Simulation summary

Crystal  Symmetry  Functional  Electron occupation of the 4p subshell per rubidium atom  Occupied Rb 4p band centre relative to the VBM [eV]  Electron occupation of the 5d subshell per osmium atom  Occupied Os 5d band centre relative to the VBM [eV]  Electron occupation of the 2p subshell per fluorine atom  Occupied F 2p band centre relative to the VBM [eV]
Rb6OsF12  R-3  r2SCAN meta-GGA  6.0  -7.35  4.9  -4.46  5.6  -2.10